LaMnF5 (space group C2/c), Cr substituting for Mn, 1 in 4 by PBEsol+DMFT (remark: not the ground state) → largest lasting moment of a d shell in the paramagnet 4.918 μB, largest instantaneous moment of a d shell 4.926 μB
BiPd5Se2 (space group I4/mmm), two-dimensional (2D) nanosheet, 1 layer by PBEsol+DMFT → largest lasting moment of a d shell in the paramagnet 0.026 μB, largest instantaneous moment of a d shell 0.778 μB, mass enhancement of the quasiparticles 1.052